Simulation summary

1. LiTaO₂ [P6₃/mmc, no. 194]: r2SCAN meta-GGA bulk modulus B 176 GPa
2. LaPd₂ [Cmcm, no. 63]: r2SCAN meta-GGA volume per atom 21.2 Å³/atom
3. MgSi5P2 [P-4m2]: GW (G0W0@r2SCAN) computed band gap Eg 1.12 eV
4. KMnS₂ [Pnma, no. 62]: r2SCAN meta-GGA magnetic moment per atom 0.00 Bohr magnetons per atom
5. CuBe (211) [Pm-3m, no. 221]: r2SCAN meta-GGA surface energy 2.18 J/m^2
6. fluorite-type CoSi2 [Fm-3m]: OFR2 crystal density 5.09 g/cm^3, DOS at the Fermi level 0.33 per eV per atom; vs expt.: density 5 g/cm³ (cubic)
7. Sc₆Pd₇Al₁₆ [Fm-3m, no. 225]: r2SCAN meta-GGA volume per atom 16.5 Å³/atom
8. beryllium sulfide (BeS) [R3m, no. 160], Br substituting for S: the study of a defect in HSE06 (with r2SCAN's lattice and size correction) HSE06 bromine donor ionization energy 0.71 eV, defect acceptor ionization energy EA − EV calculated with HSE06 4.02 eV, HSE06 energy separation between the deepest defect level and the nearest band edge 0.71 eV